| formula | symmetry | system | functional | remark | result |
|---|---|---|---|---|---|
| V₃Mn₂Al₂ | R3̄m | neutral vanadium vacancy (4-fold site), 28-atom supercell, elemental reference states | PET-OMat-S (machine-learned potential) | - | formation energy 1.58 eV |
| AgCu₅Zn₄ | P4/mmm | - | HSE06 | - | calculated band gap 0.00 eV |
| Hf2NbAl | Cmcm | neutral H interstitial, 32-atom cell, from the pure elements | SOGGA11 | doubtful: it includes the strain energy of another functional's geometry | formation energy 0.01 eV |
| Co₆BSi₂ | P6̄2m | - | PBEsol | - | volume 9.8 Å³/atom |
| (112̄0)-oriented TiMoC surface | R3m | 9.1 Å thick film | r2SCAN | - | surface energy 3.17 J/m2 |
| In₂GaP₃ | Cm | neutral In vacancy (site 3 of 4), simulation box of 36 atoms | r2SCAN | - | mean outward shift of the defect site's first shell of neighbours -0.224 Å; largest shift of a host atom 0.344 Å |
| Mg4Au3Cu | R-3m | - | EAM (force field) | without LO-TO splitting | highest zone-center phonon 284 cm-1 |
| Mg₂Y₂AgAu₃ | I4mm | - | MACE-MPA-0 (machine-learned potential) | - | formation energy -0.63 eV/atom |
| PtAgHg₃Cu₃ | Pmmm | - | r²SCAN-L | doubtful: it includes the strain energy of another functional's geometry | energy of mixing from PtHg4Cu3 and PtAg4Cu3 in the Pmmm structure -9.798 meV/atom |
| BaYAuTe₃ | Cmcm | - | PBEsol | - | electron effective mass 0.59 m_e |
| ScHfCu | P4/nmm | - | r2SCAN | - | density of states within about 0.2 eV of the Fermi level 1.165 states/eV per atom |
| MnTe₂ | P3̄m1 | isolated sheet, 1L | LDA (VWN) | - | density of states within about 0.2 eV of the Fermi level 0.656 states/eV per atom; spin polarisation near the Fermi level -31.16 %; largest spin moment on one atom 2.924 μB |
| CaMg5Y4 | P4/mmm | (110) surface, 10.7 Å film | PBEsol | - | surface energy 0.95 J/m2 |
| HfZrSeTe3 | P1 | - | r²SCAN+D3(BJ) | - | lattice constant a 3.928 Å; lattice constant b 6.801 Å; lattice constant c 7.737 Å; density 6.819 g/cm³; mean distance to the nearest neighbour 2.775 Å; mean distance from Hf to its 6 nearest neighbours 2.842 Å |
| (100)-oriented Sc₄CNO₂ surface | I4/mmm | 4.5 Å thick film | MS1 | doubtful: it includes the strain energy of another functional's geometry | surface energy 1.20 J/m2 |
| (112̄0)-oriented Y₂NiZnO₆ surface | R3̄ | 5.4 Å thick film | HISS | - | calculated band gap 2.60 eV |
| (100)-oriented AlB₂As₃ surface | I4̄m2 | 3.5 Å thick film | TASK | - | electron affinity 3.54 eV |
| SrPdZnSn₂ | - | slab model of the (100) surface, film thickness ~9 Å, plane indexed on the ordered lattice, Au replacing the outermost Pd atoms | PBEsol | - | mean distance to the nearest neighbour 2.810 Å; height between the outermost atoms 7.287 Å; distance from a replaced site to the nearest atom of the rest of the film 2.703 Å |
| (110)-oriented Y₂AuZn surface | Fm3̄m | 10.0 Å thick film | PET-MAD-S 1.6 (machine-learned potential) | - | surface energy 1.08 J/m2 |
| La₂NiZnO₆ | C2/m | neutral O vacancy (5-fold site), simulation box of 40 atoms | r2SCAN | - | mean outward shift of the defect site's first shell of neighbours 0.055 Å; largest shift of a host atom 0.152 Å |
| Mg₂ZnSi | - | slab model of the (010) surface, ca. 8 Å thick, in the ordered crystal's own setting | HSE06 | - | calculated band gap 0.00 eV |
| CdHg₂ZnTe₄ | P4̄2m | Mg at the Zn position, 1 of 4 replaced | HSE06 | - | calculated widest gap near the Fermi level 0.928 eV; calculated gap between filled and empty levels 0.928 eV |
| (110)-oriented Cs₂Pt₃Te₄ surface | Fmmm | 12.1 Å thick film | PBEsol | - | calculated band gap 0.00 eV |
| Mg₂Sc₃Ag₃ | P1̄ | neutral Mg on the Ag site (8-fold site), 32-atom supercell, elemental reference states | rMS-RPBEl | doubtful: it includes the strain energy of another functional's geometry | formation energy 0.76 eV |
| K5AuBi2 | R-3m | - | HSE06 | - | lattice constant a 6.064 Å; lattice constant c 29.52 Å |
| TaPtCuZn | F-43m | Fe substituting for Pt, 1 in 8 | PBEsol | - | substitution energy 1.36 eV |
| HfZr₂Ir₂Cu | C2/m | - | r2SCAN | - | volume 17.5 Å³/atom |
| Pd6Au2Ag | C2/m | - | SevenNet-l3i5 (machine-learned potential) | - | bulk modulus 153 GPa |
| BiSb₃S₃Te₃ | - | isolated sheet | r2SCAN | doubtful: this method may have relaxed the cell to another structure than the given one | ionization potential 5.48 eV |
| ordered MnSi₀.₇₅Ge₀.₂₅ | R3 | - | PBEsol+DMFT | - | largest lasting moment of a d shell in the paramagnet 0.776 μB; largest instantaneous moment of a d shell 2.015 μB; mass enhancement of the quasiparticles 1.900 |
| BiGaO₃ | Pcca | Cd at the Bi position, 1 of 8 replaced | HSE06 | - | calculated widest gap near the Fermi level 3.212 eV; calculated gap between filled and empty levels 0.000 eV |
| (001)-oriented BaIrO₅ surface | P1̄ | 13.2 Å thick film | MS-PBEl | - | work function 4.53 eV |